Computed values

A Ga atom (with a share of the trapped electrons; neighbours O at 1.88, 1.89 and 1.90 Å; nearest metal Ga at 2.57 Å; 1.6 Å from the defect) at an O vacancy (charge 0; the missing O was bonded to 2 Ga and 2 Zn; nearest metals Ga at 1.5 Å, Ga at 1.6 Å, Zn at 2.5 Å, Zn at 3.3 Å and Zn at 3.6 Å) in low-density a-InGaZnO<sub>4</sub> model with ρ = 5.24 g·cm⁻³ was studied in r2SCAN (remark: a learned potential made the glass), where its excess s-electron population in the atomic sphere over that of the same atom in the absence of the defect equals 0.07.
Within r2SCAN, YPd (Cmcm) (remark: not checked against measurements) is found to have a ballistic-limit conductance per cross-sectional area, current crossing the (111) plane of 0.670 ×10¹⁵ S/m² and an average Sharvin conductance per unit area over all plane orientations of 0.602 ×10¹⁵ S/m².
Within transition-state theory on HSE06-D3(BJ)//r2SCAN+rVV10, methoxo(methyl)bis(methylcyclopentadienyl)hafnium adsorbed on a full inhibitor layer of trimethoxy(propyl)silane (bound by Si(nPr)(OMe)3 + H* → SiC5H13O2* + CH4O; 2.5 per nm²), less one molecule per cell, on OH-terminated amorphous HfO<sub>2</sub> (6.7 OH nm⁻²) (1.19 nm² cell) (remark: not checked against measurements; one patch of a glass that a learned potential made; with estimated vibrations) is found to have an Arrhenius parameter E<sub>a</sub> of molecular desorption at 250 °C of 1.10 eV, a lg(k<sub>des</sub>/s⁻¹), molecular desorption, T = 150 °C of 5.7, a lg(k<sub>des</sub>/s⁻¹), molecular desorption, T = 250 °C of 8.2 and a lg(k<sub>des</sub>/s⁻¹), molecular desorption, T = 350 °C of 9.9.
interstitial N solute at the symmetric tilt grain boundary of θ-CuAl<sub>2</sub> with boundary plane (112) and tilt axis [1-10] (one solute atom per 0.83 nm²) was studied in r2SCAN (remark: not checked against measurements; the fracture surfaces are metastable), where its free-surface minus interface segregation energy per solute atom (Rice-Wang, negative = embrittling), with the most stable site on either fracture surface equals -0.11 eV, its ΔW<sub>sep</sub> per unit area with the solute on its preferred fracture surface, at the most stable site equals -0.02 J/m^2 and its FS segregation energy of the solute from an interstitial site in bulk CuAl<sub>2</sub>, minimum-energy site on either fracture surface (negative = bound) equals -0.05 eV.
Within harmonic transition-state theory on rev-vdW-DF2, the reaction HI* → H* + I* on Si-terminated NbSi2(10-12) (remark: this method missed its lab check on barriers; the surface itself rearranges) is found to have a log10 k<sub>fwd</sub> (s⁻¹) at 200 °C of 12.0, a log10 k<sub>fwd</sub> (s⁻¹) at 300 °C of 12.2, a log10 k<sub>fwd</sub> (s⁻¹) at 400 °C of 12.3, a log10 of the reverse rate coefficient in s⁻¹ per surface site at 300 °C, for unit coverages of the reacting species of -2.4 and a log10 of the reactive sticking coefficient at 300 °C of -0.2.
Within B2GP-PLYP-D3(BJ)//ωB97X-D3(BJ), the gas-phase dissociation Cu(acac)(SMe2) → Cu(SMe2) + acac (acac: acetylacetonato) (remark: not checked against measurements) is found to have a bond dissociation energy D_0 of 4.37 eV.
Within CCSD(T)//PBE0-D3(BJ), the gas-phase reaction SiH3(iPr) → SiH3 + iPr is found to have a reaction enthalpy for bond cleavage at 298 K of 338.8 kJ mol⁻¹.
the Sc vacancy on Al-terminated L12 Al3Sc(110) (ideal cut, lowest-energy termination) was studied in PBEsol (remark: not checked against measurements), where its ΔE<sub>f</sub>^eff vs. stoichiometric bulk at 300 °C equals 1.15 eV.